Crystal & Symmetry & Functional & Result & observed \\
\hline
Pt3Ga5As & I-4m2 & DFT (PBEsol) & density 10.59 g/cm^3; electronic DOS g(E$_F$) 0.33 per eV per atom & - \\
Ba$_2$LaTaO$_6$ & C2/m, #12 & r2SCAN meta-GGA & density 7.08 g/cm^3; E$_{hull}$ (compound itself excluded from the hull) -31 meV atom⁻¹; cohesive energy 6.68 eV/atom & - \\
SrLaOs$_2$N$_4$ & P4/mmm, #123 & r2SCAN meta-GGA & density 9.49 g/cm^3; E$_{hull}$ (compound itself excluded from the hull) -14 meV atom⁻¹; cohesive energy 5.87 eV/atom; electronic DOS g(E$_F$) 0.27 per eV per atom & - \\
CaFe$_2$P$_2$ & I4/mmm, #139 & r2SCAN meta-GGA & density 4.43 g/cm^3; E$_{hull}$ (compound itself excluded from the hull) -48 meV atom⁻¹; cohesive energy 4.39 eV/atom; electronic DOS g(E$_F$) 0.11 per eV per atom & - \\
BaGeO$_3$ & P2$_1$2$_1$2$_1$, #19 & r2SCAN+rVV10 & density 5.12 g/cm^3; E$_{hull}$ (compound itself excluded from the hull) 6 meV atom⁻¹; cohesive energy 5.50 eV/atom & BaGeO3 (hexagonal): density = 4.73 g/cm³ \\
InAl$_2$P$_3$ & Imm2, #44 & r2SCAN+rVV10 & density 3.30 g/cm^3; E$_{hull}$ (compound itself excluded from the hull) 4 meV atom⁻¹; cohesive energy 4.06 eV/atom & - \\
CaLa$_5$PtCu & Amm2, #38 & r2SCAN meta-GGA & density 6.38 g/cm^3; cohesive energy 4.26 eV/atom & - \\
KReO$_4$ & I4$_1$/a, #88 & r2SCAN meta-GGA & density 4.73 g/cm^3; E$_{hull}$ (compound itself excluded from the hull) -211 meV atom⁻¹; cohesive energy 5.35 eV/atom & density = 4.68 g/cm³ (tetragonal) \\
Heusler MgNi2In & Fm-3m & r2SCAN meta-GGA & density 7.44 g/cm^3; E$_{hull}$ (compound itself excluded from the hull) 15 meV atom⁻¹; cohesive energy 3.54 eV/atom; electronic DOS g(E$_F$) 0.57 per eV per atom & - \\
KNaAu2H6 & I-4m2 & r2SCAN meta-GGA & density 5.90 g/cm^3; E$_{hull}$ (compound itself excluded from the hull) 39 meV atom⁻¹; cohesive energy 2.45 eV/atom & - \\
In$_2$Ga$_4$O$_9$ & P6$_3$/mcm, #193 & r2SCAN meta-GGA & density 6.55 g/cm^3; E$_{hull}$ (compound itself excluded from the hull) 25 meV atom⁻¹; cohesive energy 4.77 eV/atom & - \\
GeTe & Pmn2$_1$, #31 & optB86b-vdW & density 6.10 g/cm^3 & GeTe (R3m): density = 6.2 g/cm³ (approximate) \\
TiMoReAl & F-43m, #216 & DFT (PBE) & density 9.79 g/cm^3; E$_{hull}$ (compound itself excluded from the hull) 257 meV atom⁻¹; cohesive energy 5.79 eV/atom; electronic DOS g(E$_F$) 1.30 per eV per atom & - \\
Li$_9$Al$_4$Sn$_5$ & P-3m1, #164 & r2SCAN meta-GGA & density 3.65 g/cm^3; E$_{hull}$ (compound itself excluded from the hull) 112 meV atom⁻¹; cohesive energy 2.70 eV/atom; electronic DOS g(E$_F$) 0.20 per eV per atom & - \\
Y$_5$AlGe$_2$ & Cmcm, #63 & r2SCAN meta-GGA & density 4.92 g/cm^3; E$_{hull}$ (compound itself excluded from the hull) 8 meV atom⁻¹; cohesive energy 4.73 eV/atom; electronic DOS g(E$_F$) 0.58 per eV per atom & - \\
ordered K$_{0.5}$Li$_{0.5}$Br & Cmcm, #63 & r2SCAN+rVV10 & density 2.99 g/cm^3; E$_{hull}$ (compound itself excluded from the hull) 9 meV atom⁻¹; cohesive energy 3.23 eV/atom & - \\